Calculated properties

[HSE06+D3] monoclinic CaSnCl₄ (C2/m): net magnetic moment = 0.0 μB per atom
[DFT (r2SCAN)] Mn5Al (P2/m), (111) surface: surface energy = 1.7 J/m²